Calculated properties

Formula	Case	Functional	Remark	Segregation energy from an interstitial site in bulk NiAl (negative if bound) [eV]
interstitial O at the asymmetric 52.2° grain boundary (3 -4 0)/(2 -11 10) (Σ75) in CsCl-type NiAl	site ranked 1 of 141 from the most stable by a learned potential, 0.81 solute atoms per nm²	RPBE	not checked against measurements; counted from an added atom in the bulk, though it's lower there on a host's site; may depend on the cell's size	-1.91